Crystal, System, Method, Remark, Result
amorphous form of InGaZnO4, "Ga atom (with a share of the trapped electrons; neighbours O at 1.89, 1.92, 1.95 and 1.96 Å; nearest metal In at 2.62 Å; 1.95 Å from the defect) at an O vacancy (charge 0; the missing O was bonded to 2 In and 2 Ga; nearest metals In at 1.6 Å, Ga at 2.0 Å, Ga at 2.4 Å, In at 2.6 Å and Zn at 2.9 Å)", LAK on r2SCAN geometries, such values missed their lab check; a learned potential made the glass, nuclear quadrupole coupling constant C_Q of ⁷¹Ga 29.8 MHz; EFG asymmetry parameter η 0.57
amorphous Ga2O3, "Ga atom (bonded to 4 O; 2.59 Å from the defect) at an O vacancy (charge 0; the missing O was bonded to 3 Ga; nearest metals Ga at 1.1 Å, Ga at 1.7 Å, Ga at 2.6 Å, Ga at 3.1 Å and Ga at 3.5 Å)", HSE06 on r2SCAN geometries, such values missed their lab check; a learned potential made the glass, nuclear quadrupole coupling constant C_Q of ⁷¹Ga 31.6 MHz
non-crystalline In–Ga–Zn oxide with [In]:[Ga]:[Zn] = 1:2:1, "Ga atom (bonded to 5 O at 1.87 to 2.02 Å), quenched sample no. 4, free of defects", r2SCAN with semicore states, such values missed their lab check; a learned potential made the glass, nuclear quadrupole coupling constant C_Q of ⁷¹Ga 12.8 MHz
amorphous In-Ga oxide (In:Ga = 1:2), "Ga atom (bonded to 4 O; 3.80 Å from the defect) at an O vacancy (charge +2; the missing O was bonded to 1 In and 2 Ga; nearest metals Ga at 1.8 Å, Ga at 2.2 Å, In at 2.7 Å, Ga at 3.5 Å and Ga at 3.5 Å)", HSE06 on r2SCAN geometries, such values missed their lab check; a learned potential made the glass; includes a lasting rearrangement of the glass, nuclear quadrupole coupling constant C_Q of ⁷¹Ga 15.9 MHz
non-crystalline In–Ga–Zn oxide with [In]:[Ga]:[Zn] = 3:2:1, "Ga atom (neighbours O at 1.81, 1.85, 1.90 and 1.90 Å; nearest metal In at 2.95 Å; 3.76 Å from the defect) at an O vacancy (charge +2; the missing O was bonded to 2 In and 2 Ga; nearest metals In at 2.2 Å, Ga at 2.2 Å, Ga at 2.3 Å, In at 2.4 Å and In at 3.0 Å)", HSE06 on r2SCAN geometries, such values missed their lab check; a learned potential made the glass; includes a lasting rearrangement of the glass, nuclear quadrupole coupling constant C_Q of ⁷¹Ga 19.7 MHz; EFG asymmetry parameter η 0.29
amorphous Ga-Zn oxide (Ga:Zn = 5:1), "Ga atom (bonded to 5 O; 3.90 Å from the defect) at an O vacancy holding one H (charge +1; as H on metal; the missing O was bonded to 2 Ga and 2 Zn; nearest metals Ga at 1.9 Å, Zn at 2.0 Å, Zn at 2.3 Å, Ga at 2.4 Å and Ga at 3.2 Å)", LAK on r2SCAN geometries, "such values missed their lab check; a learned potential made the glass; the sign means little, as η is near 1", nuclear quadrupole coupling constant C_Q of ⁷¹Ga 27.8 MHz
non-crystalline In–Ga–Zn oxide with [In]:[Ga]:[Zn] = 1:3:2, "Ga atom (bonded to 4 O; 3.93 Å from the defect) at interstitial H (charge -1; as H on metal; nearest metals In at 1.8 Å, Zn at 2.2 Å, Zn at 2.9 Å, Zn at 2.9 Å and Ga at 3.1 Å)", DFT (r2SCAN), such values missed their lab check; a learned potential made the glass; usually not the lowest form at this charge; includes a lasting rearrangement of the glass, nuclear quadrupole coupling constant C_Q of ⁷¹Ga 10.0 MHz; EFG asymmetry parameter η 0.85
non-crystalline In–Ga–Zn oxide with [In]:[Ga]:[Zn] = 2:1:1, "Ga atom (bonded to 5 O at 1.88 to 2.01 Å), quenched sample no. 7, free of defects", r2SCAN with semicore states, "such values missed their lab check; a learned potential made the glass; the sign means little, as η is near 1", nuclear quadrupole coupling constant C_Q of ⁷¹Ga -9.7 MHz